NaP2BiSe6 (space group P21), -1% biaxial strain in the (001) plane by GLLB-SC (remark: doubtful: the k-points may have missed a band edge, or a crossing of bands) -> theoretical energy gap 3.06 eV